Calculated properties

Calculations on the band of the Hf-O stretch of OH bonded to Hf (mixed with the bend of OH bonded to Hf; the 3rd highest in wavenumber of 3 such; 2 modes per cell) at the reacting site before the step Hf-O-H* + GaMe3 → Hf-O-GaMe2* + CH4 (earlier: HfCl4 binds at O-H and loses Cl as HCl, then H2O replaces the grafted group's Cl with OH, releasing HCl (three times)) on α-cristobalite SiO2(101) with 4.9 single silanols per nm² (1.6 nm² cell) with PBEsol (remark: not checked against measurements; rough, from few k-points) yield an infrared intensity per cell, sum of the two in-plane polarizations of 410 km/mol.